Calculated properties

Formula; Case; Functional; Remark; Result
unsupported (010) nanosheet comprising 6 cationic layers of orthorhombic Pca21-ZrO2; polar axis c, at -3% biaxial strain, bare; one-shot HSE06 on r²SCAN+rVV10 orbitals and geometries; "this method missed its lab check; the k-mesh can miss a band edge"; "ionisation energy (from the bulk band edge, face with the higher vacuum level) 8.74 eV; ionisation energy (from the bulk band edge, face with the lower vacuum level) 8.71 eV"
unsupported (111) nanosheet comprising 3 cationic layers of orthorhombic Pca21-HfO2; polar axis c, with 1 × (F⁻ added on the positive face and O replaced by F on the negative face) per 45 Å² cell; r²SCAN+rVV10; "not checked against measurements; the k-mesh can miss a band edge"; "ionisation energy (polarization's positive face) 7.55 eV; ionisation energy (polarization's negative face) 7.01 eV; electron affinity (polarization's positive face) 2.93 eV; electron affinity (polarization's negative face) 2.38 eV; calculated band gap (counting any surface states) 4.63 eV"
a free-standing (010) film of 6 cation layers cut from monoclinic (P21/c) Hf0.5Zr0.5O2; Hf and Zr in alternate planes, at -3% biaxial strain, bare; HSE06 on r²SCAN+rVV10 geometries; "this method missed its lab check; the k-mesh can miss a band edge"; "ionisation energy (from the bulk band edge, face with the higher vacuum level) 9.15 eV; ionisation energy (from the bulk band edge, face with the lower vacuum level) 9.11 eV"